- Ni1 Pd2 Zn1 [#225], neutral Ni$_{\mathrm{Pd}}$ center, pure-element reservoirs, 32-atom supercell: PET-OMat-S (machine-learned potential) formation energy 0.63 eV
- Au3 Pd4 Ti1 [#139], neutral H$_{\mathrm{i}}$ center, pure-element reservoirs, 32-atom supercell: PET-OMat-S (machine-learned potential) formation energy 0.39 eV
- Cr4 Ta1 Ti1 [#216], neutral V$_{\mathrm{Cr}}$ center, pure-element reservoirs, 24-atom supercell: optPBE-vdW (remark: doubtful: it includes the strain energy of another functional's geometry) formation energy 2.85 eV
- Sb2 Ta1 Ti5 [#115], neutral Ta$_{\mathrm{Sb}}$ center, pure-element reservoirs, 32-atom supercell: DFT-PBEsol formation energy 1.15 eV
- As1 Bi1 La4 Se2 [#10], neutral As$_{\mathrm{i}}$ center, pure-element reservoirs, 32-atom supercell: DFT-PBEsol formation energy 1.64 eV
- Zr2WTi2C5 [R3m], neutral W vacancy, 40-atom cell, from the pure elements: BEEF-vdW (remark: doubtful: it includes the strain energy of another functional's geometry) formation energy 4.22 eV
- Cd2 Mg1 Se1 Te2 [#8], neutral V$_{\mathrm{Se}}$ center (next to 2 Cd and 2 Mg), pure-element reservoirs, 36-atom supercell: DFT-PBEsol formation energy 3.21 eV
- As5 In6 P1 [#146], neutral O$_{\mathrm{i}}$ center, pure-element reservoirs, 24-atom supercell: DFT (LDA) (remark: doubtful: it includes the strain energy of another functional's geometry) formation energy -2.01 eV
- Ca5 S8 Y3 [#166], neutral V$_{\mathrm{Y}}$ center, pure-element reservoirs, 32-atom supercell: DFT-PBEsol (remark: doubtful) formation energy 2.50 eV
- Al7 Ni1 [#225], neutral V$_{\mathrm{Al}}$ center (next to 10 Al and 2 Ni), Al-rich environment, 64 atoms per supercell: r²SCAN+rVV10 formation energy 0.97 eV
- La4 O4 Sb3 [#5], neutral V$_{\mathrm{Sb}}$ center (8-fold site), pure-element reservoirs, 33-atom supercell: DFT-HSE06 (remark: doubtful: it includes the strain energy of another functional's geometry) formation energy 0.17 eV
- Hf4 Mo1 Pd3 [#123], neutral Mo$_{\mathrm{Hf}}$ center (8-fold site), pure-element reservoirs, 32-atom supercell: DFT (LDA) (remark: doubtful: it includes the strain energy of another functional's geometry) formation energy 1.86 eV